Calculated properties

- ZnGaInO4 (P2/m, no. 10), Tc atom occupying a Ga lattice site, Ga and Zn ordered in rows, charge +2, spin 1, about Cs symmetry, nucleus: In with 6 O at 2.13 to 2.26 Å, 3.67 Å from the atom with the most spin, mean of 2 alike: DD-PBE0 on HSE06 geometries (remark: the sign means little, as η is near 1) NQCC of ¹¹⁵In 157 MHz
- Al(C2H5)3Cl* + ScCl2* → Al(C2H5)2Cl* + Sc(C2H5)Cl2* on Al3Sc(111) (Al/Sc termination): RPBE//rev-vdW-DF2 (remark: this method puts whole depositions too far uphill) reaction energy for separately adsorbed reactants and products -0.55 eV
- Mo (Im-3m), Ge on Mo's site at the top of the slip by 1/2[11-1] on (112): RPBE on r2SCAN geometries (remark: not checked against measurements) segregation energy at the site closest to the fault plane (negative = bound) -0.796 eV
- NaTl-type ZnLi (Fd-3m, no. 227): LAK (remark: not checked against measurements) G/A (ballistic) across (001) 0.899 ×10¹⁵ S/m², G/A (ballistic) across (110) 0.874 ×10¹⁵ S/m², G/A (ballistic) across (111) 0.903 ×10¹⁵ S/m², ballistic conductance per area, mean over all planes 0.891 ×10¹⁵ S/m²
- hydroxylated monoclinic ZrO2(-111), with 4.5 bridging OH per nm², reaction O-H* + Si(nPr)(OMe)3 → O-Si(nPr)(OMe)2* + MeOH (Si(nPr)(OMe)3 = trimethoxy(propyl)silane), 1.33 nm² cell, gas at 10 Pa: transition-state theory on ωB97M-V//r2SCAN+rVV10 (remark: r2SCAN+rVV10 missed its lab check on sticking probabilities) common logarithm of the rate coefficient for the reverse process (per second) at 250 °C 8.4, log10 of the probability of reaction per gas-surface collision at 250 °C 0.0
- W_Hf at the 180° domain wall on (100) in polar orthorhombic Hf0.5Zr0.5O2 (space group Pca2_1), with the tetragonal pattern reversed and the polar layers in register, cations ordered in planes that alternate along c, charge +2, defect at (0, 0, 0) of the non-polar parent's cell, one defect per 51 Å² of wall: PBEsol on r2SCAN+rVV10 geometries (remark: not checked against measurements; uncorrected for its images' field, which can attract the wall) defect–domain-wall binding energy (positive = attractive) 0.163 eV, absolute value of the defect energy difference between the two domains 0.008 eV
- amorphous Ga-Zn oxide (Ga:Zn = 1:1), O atom (bonded to 2 Ga and 2 Zn; 3.47 Å from the defect) at an O vacancy holding one H (charge +1; as H on metal; the missing O was bonded to 2 Ga and 2 Zn; nearest metals Zn at 1.6 Å, Zn at 1.9 Å, Ga at 3.1 Å, Zn at 3.1 Å and Ga at 3.2 Å): DFT (r2SCAN) (remark: such values missed their lab check; a learned potential made the glass; includes a lasting rearrangement of the glass) ¹⁷O quadrupolar coupling constant C_Q -3.39 MHz, asymmetry parameter of the nuclear quadrupole interaction 0.53
- Ru(0001) (clean surface), ordered monolayer of the phosphonic acid C10H6F17O3P (R-PO(OH)2 → RPO3* + H2, R = 1H,1H,2H,2H-perfluorodecyl): optB88-vdW on rev-vdW-DF2 geometries (remark: not checked against measurements; a small difference, which magnifies errors) reaction energy ΔEr per molecule inserted into the monolayer (from 2.27 to 2.65 molecules/nm², negative if downhill) -4.4 eV, reaction energy ΔEr per molecule inserted into the monolayer (from 2.65 to 3.17 molecules/nm², negative if downhill) -3.7 eV
- protonolysis reaction MoOF4(g) + N2H4(g) → MoO(NH2NH)F3(g) + HF(g): transition-state theory with Eckart tunneling on PW6B95-D3(BJ)//ωB97X-D3(BJ) (remark: the same calculation in ωB97M-V missed its lab check on rates) log₁₀[k∞(100 °C)/(cm³ molec⁻¹ s⁻¹)] -14.3, log₁₀[k∞(200 °C)/(cm³ molec⁻¹ s⁻¹)] -14.4, log₁₀[k∞(300 °C)/(cm³ molec⁻¹ s⁻¹)] -14.4, log₁₀[k∞(400 °C)/(cm³ molec⁻¹ s⁻¹)] -14.4
- CoSi2 (Fm-3m), interstitial Ru: DFT-PBEsol (remark: not checked against measurements) formation energy above that of the most favorable Ru site, at the Co-rich extreme where the formation energy of a native defect falls to zero 0.00 eV, formation energy above that of the most favorable Ru site, at the Si-rich extreme where the formation energy of a native defect falls to zero 0.27 eV, defect formation energy relative to the lowest-energy Ru site, with chemical potentials halfway between their extremes 0.00 eV
- HF adsorbed on hydroxylated hexagonal La2O3(0001) with 10.0 OH per nm², molecular adsorbate, areal density 0.83 nm⁻²: RPA+rSE@PBEsol//r2SCAN+rVV10 (remark: not checked against measurements; one of several forms of this termination; the surface is metastable, as it has a lower form; at best metastable, as a reacted form is lower in r2SCAN+rVV10) adsorption energy, negative when adsorption is favourable -0.98 eV
- H2S/Si0.5Ge0.5(100) adsorption system, clean p(2×2) substrate with buckled dimers, coverage 0.82 per nm², reacted: split into SH (on Si) and H (on Ge), 1 S-H bond opened: ωB97M-V//r2SCAN+rVV10 (remark: the same calculation in r2SCAN+rVV10 missed its lab check; one random arrangement of the alloy; other products may be lower) reactive adsorption energy relative to the gas-phase molecule (negative = exothermic) -2.28 eV
- gas-phase dissociation Mo(CO)(CNMe)⁺ → Mo(CO)⁺ + CNMe, CNMe: methyl isocyanide: ωB97M-V//ωB97X-D3(BJ) (remark: not checked against measurements; unsure, as CCSD(T) disagrees) energy of dissociation at 0 K 2.30 eV
- O_i near the a-HfO2/a-SiO2 interface, 0.3 Å inside a-HfO2 from interface 2, coordinated by 2 O (q = +2) or by 1 Hf and 1 Si (q = -2): HISS (remark: one site in one model; shallow levels aren't counted; includes a wider rearrangement of the stack; probably a metastable form; its depth differs with its charge) q(EF = E_VBM), a-HfO2 2 e, thermodynamically stable charge state for EF at the a-HfO2 CBM -2 e
- vacancy-compensated Sc-doped Pca2₁ Hf0.5Zr0.5O2, Sc on 12.5% of cation sites and vacancies on 3.12% of O sites, (001) layer biaxially strained by +2%, one Hf14Zr14Sc4O62 quasirandom cell, no configurational averaging: DFT (r2SCAN) (remark: not checked against measurements; the polar phase is strongly distorted) cell parameter a 5.339 Å, unit-cell edge b 5.155 Å, unit-cell dimension along the c axis 5.044 Å
- unimolecular decomposition of the isolated Mo(CO)3 cation to Mo(CO)2 + CO⁺: ωB97M-V//ωB97X-D3(BJ) (remark: not checked against measurements; unsure, as CCSD(T) disagrees; a ground state's spin is unsure) energy of dissociation at 0 K 8.87 eV